DFT results

amorphous Ga-Zn oxide (Ga:Zn = 1:2), O atom (bonded to 3 Ga; 3.14 Å from the defect) at an O vacancy holding one H (charge -1; as H on metal; the missing O was bonded to 2 Ga and 1 Zn; nearest metals Zn at 1.8 Å, Ga at 1.9 Å, Ga at 2.1 Å, Zn at 2.7 Å and Ga at 3.4 Å)
functional: r2SCAN
remark: such values missed their lab check; a learned potential made the glass; metals trap two of the electrons, and in HSE06 such forms are almost never as stable as charge +1
quadrupole coupling C_Q of ¹⁷O: 5.37 MHz
field-gradient asymmetry η: 0.13

a-In–Ga–Zn–O with cation ratio In:Ga:Zn = 1:4:1, O atom (bonded to 1 In and 2 Ga; 3.09 Å from the defect) at an O vacancy (charge +2; the missing O was bonded to 3 Ga; nearest metals Ga at 1.7 Å, Ga at 2.3 Å, Ga at 2.3 Å, Ga at 3.4 Å and Ga at 3.6 Å)
functional: HSE06 on r2SCAN geometries
remark: such values missed their lab check; a learned potential made the glass
quadrupole coupling C_Q of ¹⁷O: 6.06 MHz